First-principles data

TiSi₂O₆ (C222), -2.4% uniaxial deformation along [010], cell otherwise fixed by GGA-PBEsol => computed band gap 4.22 eV